We ran HISS on hydrogen interstitial (H_i) in amorphous In-Zn oxide with In:Zn = 1:5 (remark: a learned potential made the glass; leaves out levels buried in the valence band) and found that its standard deviation over sites of the occupied Kohn-Sham level of H, charge -1 is 0.25 eV. When the gas-phase dissociation Sn(nBu)Cl2 → Sn(nBu)Cl + Cl is calculated with B2GP-PLYP-D3(BJ)//ωB97X-D3(BJ) (remark: not checked against measurements), the BDE(0 K) is 2.48 eV. When an ordered monolayer of the carboxylic acid C3H6O2 (R-COOH → RCOO* + ½ H2, R = ethyl) on bare (111)-oriented copper surface (4.55 molecules per nm², 1 per cell) is calculated with optB88-vdW on rev-vdW-DF2 geometries (remark: not checked against measurements; noisy by about 0.05 eV), the substrate work function before coating is 5.07 eV. We ran r2SCAN+rVV10 on the reaction SiH4(g) + H* → SiH3* + H2(g) (exchange with a surface group; the molecule's Si atom gives one of its own H atoms to the leaving group, and takes the surface's) at a surface Si atom on Si(001)-(2×1):H at an in-plane strain of −3.0% (2.22 nm² cell) and found that its R(Si-Si) in the transition-state geometry, new bond is 3.75 Å, its d(Si–H) at the TS (bond formed) is 2.87 Å, its R(H-H) in the transition-state geometry, new bond is 1.14 Å, its length of the shortest of 3 scissile Si–H bonds in the TS geometry is 1.49 Å, its length of the longest of 3 scissile Si–H bonds in the TS geometry is 1.65 Å and its lower bound on the size of the imaginary frequency along the reaction coordinate at the TS is 1049 1/cm. We ran ωB97X-D3(BJ) on gaseous n-C3F7⁺ (singlet, cation of: heptafluoropropyl radical) and found that its shortest C–F bond distance is 1.236 Å, its longest C-F bond is 1.330 Å, its shortest C–C bond distance is 1.569 Å and its longest C–C bond distance is 1.576 Å. When RuOF* on N-precovered Ru(0001), 5.9 N nm⁻² (1.02 nm² cell) is calculated with RPBE//rev-vdW-DF2 (remark: the same calculation in rev-vdW-DF2 missed its lab check on clean surfaces), the adsorption energy E_ads (negative = bound) is -2.87 eV and the adsorption energy difference from the bare surface (positive if weaker) is 1.07 eV. We ran rev-vdW-DF2//r2SCAN+rVV10 on AlCl3 adsorbed on hydroxylated monoclinic ZrO2(-111), with 4.5 bridging OH per nm² (coverage 0.75 per nm², intact) (remark: not checked against measurements; a bond of the surface opens) and found that its E(adsorbate/surface) − E(surface) − ½E(Al₂Cl₆) is -2.64 eV. We ran r²SCAN on an In atom (bonded to 6 O; 3.69 Å from the defect) at an O vacancy holding one H (charge -1; as H on metal; the missing O was bonded to 1 In, 1 Ga and 2 Zn; nearest metals Zn at 1.6 Å, In at 2.0 Å, In at 2.2 Å, Zn at 2.3 Å and Ga at 3.0 Å) in amorphous In-Ga-Zn oxide (In:Ga:Zn = 4:2:3) (remark: such values missed their lab check, which had only other elements; a learned potential made the glass; it may ionize in a larger cell; metals trap two of the electrons, and in HSE06 such forms are almost never as stable as charge +1; the sign means little, as η is near 1) and found that its ¹¹⁵In nuclear quadrupole coupling constant (C_Q) is 103 MHz and its electric-field-gradient (EFG) asymmetry η is 0.94. When an O vacancy in the near-interface region of a SiO₂/Si₃N₄ heterostructure (5.2 Å into the amorphous SiO2 from interface 2, at a site bonded to 2 Si, Fermi level at the VBM of amorphous Si3N4, against O2 molecules) is calculated with HISS (remark: one site in one model; not checked against measurements), the ΔH_f (q = +1) is 5.50 eV and the ΔH_f (q = 0) is 5.74 eV. When the reaction Si-CH3 + H2O → Si-OH + CH4 of one molecule with one Si-CH3 bond in porous OSG low-k dielectric (SiCOH) with Si:CH3 = 3:2 (represented by Si₂₇C₁₈O₄₅H₅₄) (mean over 3 typical bonds) is calculated with rev-vdW-DF2 on r2SCAN+rVV10 geometries (remark: barely checked against measurements; the glass is a bond-switching model; probably about 0.2 eV too low, to judge by coupled cluster on molecules), the energy of the transition state with respect to the separated reactants (free molecule and glass) is 1.82 eV and the activation energy relative to the molecule's lowest-energy state next to the bond is 2.14 eV. We ran detailed balance with unit sticking on RPBE//rev-vdW-DF2 on Al(N(CH3)2)Br2 adsorbed on Al-terminated γ-TiAl(110) (remark: the same calculation in rev-vdW-DF2 missed its lab check on binding energies) and found that its log10(k_d/s⁻¹) for desorption at 200 °C is 4.9, its log10(k_d/s⁻¹) for desorption at 300 °C is 7.2 and its log10(k_d/s⁻¹) for desorption at 400 °C is 8.8. We ran r²SCAN on hexagonal zirconium diboride (ZrB₂) [P6/mmm] (AlB2-type structure, in shear on (10-11) along [-12-10], other stresses relaxed) and found that its Cauchy shear stress τ under 21% shear deformation is 42.3 GPa, its Cauchy shear stress τ under 24.5% shear deformation is 45.2 GPa, its Cauchy shear stress τ under 26.9% shear deformation is 46.4 GPa, its Cauchy shear stress τ under 28% shear deformation is 46.9 GPa, its Cauchy shear stress τ under 28.9% shear deformation is 45.8 GPa and its Cauchy shear stress τ under 29.3% shear deformation is 44.0 GPa. We ran DD-PBE0 on HSE06 geometries on P on Si's site next to a vacancy of Si in 4H-SiC [P63mc] (4H polytype, charge -1, spin 1, on the hexagonal site of Si and the quasi-cubic site of Si, about Cs symmetry, nucleus: C with 4 Si at 1.88 to 1.91 Å, 2.95 Å from the atom with the most spin, mean of 2 alike) and found that its isotropic ¹³C hyperfine coupling constant is 6.19 MHz, its axial component b of the carbon-13 hyperfine tensor (A∥ = a + 2b) is 2.74 MHz and its integrated spin magnetization in the atom's Voronoi volume is 0.046 electrons. We ran r2SCAN molecular dynamics on one impact of a neutral 8 eV He atom on clean (100)-oriented tungsten surface (incident along the normal, on a line that passes 1.45 Å from W at the top and 1.70 Å from W at the top, slab at 0 K, at the moment of the greatest force on the projectile) (remark: one trajectory, not a mean) and found that its force F exerted on the projectile is 10.2 eV/Å, its d(projectile–nearest W) is 1.48 Å, its projectile depth d below the host's uppermost atom (d < 0 above it) is 0.10 Å and its kinetic energy of the projectile is 1.49 eV. When interstitial H in amorphous Ga-Zn oxide (Ga:Zn = 2:1) (168-atom sample no. 5) is calculated with r2SCAN + transition-state theory (remark: a learned potential made the glass; the activation energy is too high, to judge by measurements), the lg(D / cm² s⁻¹) at 100 °C, Fermi level at E_C, with trapping at charge -1 is -18.7, the lg(D / cm² s⁻¹) at 200 °C, Fermi level at E_C, with trapping at charge -1 is -15.0, the lg(D / cm² s⁻¹) at 300 °C, Fermi level at E_C, with trapping at charge -1 is -12.7 and the lg(D / cm² s⁻¹) at 400 °C, Fermi level at E_C, with trapping at charge -1 is -11.0. We ran HSE06 on r2SCAN geometries on an O atom (bonded to 2 In and 2 Zn; 2.74 Å from the defect) at an O vacancy holding two H (charge 0; as two H on metals; the missing O was bonded to 3 In and 1 Ga; nearest metals Ga at 1.7 Å, In at 2.1 Å, In at 2.3 Å, In at 2.6 Å and Zn at 3.4 Å) in amorphous-phase InGaZnO₄ (remark: such values missed their lab check; a learned potential made the glass) and found that its ¹⁷O NMR quadrupolar coupling parameter C_Q is 3.64 MHz. We ran rev-vdW-DF2 on CH₃CH₂CH₂ surface species on a NiSi₂(111) slab with silicon termination and found that its minimum adsorbate–surface C–Si distance is 1.90 Å and its C–C bond distance in the adsorbate is 1.53 Å. When tetragonal Cu₂Sc [I4/mmm] ((110) top surface, current along [1-10], single crystal with fully diffuse surfaces) is calculated with r2SCAN + a Boltzmann size-effect model (remark: not checked against measurements; its bulk resistivity comes from a calculation that missed its lab check), the ρ_film (5 nm, 295 K) is 30.0 micro-ohm cm, the ρ_film (10 nm, 295 K) is 21.1 micro-ohm cm and the ρ_film (20 nm, 295 K) is 16.2 micro-ohm cm. When orthorhombic RuSb [Pnma] is calculated with r2SCAN with spin–orbit coupling (remark: not checked against measurements), the ρλ along the a axis at constant λ is 15.8 ×10⁻¹⁶ Ω m², the (ρ₀λ)_b, constant mean free path is 9.34 ×10⁻¹⁶ Ω m², the ρ₀λ product along c (constant mean free path approximation) is 15.0 ×10⁻¹⁶ Ω m² and the directionally averaged resistivity–mean free path product, constant-λ approximation is 12.7 ×10⁻¹⁶ Ω m². When the reaction iPr-amd* + O* → CH3CH(CH2)NC(CH3)NCH(CH3)CH3* + OH* on Co(0001) (iPr-amd: N,N'-diisopropylacetamidinate) is calculated with harmonic transition-state theory on r2SCAN+rVV10//rev-vdW-DF2 (remark: the same calculation in rev-vdW-DF2 missed its lab check on barriers; its magnetic state may differ from rev-vdW-DF2's), the log10 of the forward reaction rate per site in s⁻¹ at unit coverages and 200 °C is 0.4, the log10 of the forward reaction rate per site in s⁻¹ at unit coverages and 300 °C is 2.4, the log10 of the forward reaction rate per site in s⁻¹ at unit coverages and 400 °C is 3.9 and the log10 of the reverse rate constant in s⁻¹ at 300 °C, per site at unit coverages is 1.1. We ran CCSD(T)//ωB97X-D3(BJ) on the gas-phase ion-pair formation e⁻ + SnHCl3 → SnHCl2⁺ + Cl⁻ + e⁻ (remark: not checked against measurements) and found that its thermodynamic threshold (T = 0 K) is 8.45 eV. We ran r2SCAN+rVV10 on the reaction Zr-O + H2O → Zr-OH + H-O of one molecule with one Zr-O bond in vitreous Zr₂Al₂O₇ (at one 2.06 Å bond picked as typical, with the attacked Zr bonded to 8 O, and the leaving O to 3 Zr at angles of 111° and 121° to the bond, at the transition state) (remark: a learned potential made the glass; other bonds change too; the highest of 2 saddles; the attacked bond doesn't fully break; a higher saddle may lie on the way) and found that its Bader charge on the attacked Zr atom is 2.66 e, its Bader effective charge of the departing O atom is -1.34 e, its partial charge (Bader) on the molecule's O is -1.38 e and its partial charge (Bader) on the transferred H is 0.62 e. When (Sc,Ta)-codoped Hf₀.₅Zr₀.₅O₂ in the non-polar Pbcn phase, with Sc on 12.5% and Ta on 12.5% of cation sites (stress-free, one quasi-random Hf12Zr12Sc4Ta4O64 cell) is calculated with r2SCAN+rVV10, the mean Bader charge on Sc atoms is 2.14 e, the mean Bader charge on Hf atoms is 2.73 e, the mean Bader charge on Zr atoms is 2.70 e, the mean Bader charge on Ta atoms is 3.05 e and the mean Bader charge on O atoms is -1.34 e. We ran LDA on parallel-stacked bilayer WSe₂ along the AbA BcB → AbA CaC sliding path (at -2% biaxial strain, sites lettered from the bottom, anions in capitals) (remark: not checked against measurements) and found that its lattice constant (fixed at the monolayer value under this strain) is 3.187 Å, its change in the potential step ΔV = V(vacuum above) − V(vacuum below) is 112.3 mV, its switchable 2D sheet polarization (half the size of the change in dipole per area normal to the plane) is 0.497 pC/m, its potential energy barrier for sliding one layer over the other is 16.70 meV per unit cell, its sliding energy barrier per unit area is 1.898 meV Å⁻² and its ideal interlayer shear strength is 527 MPa.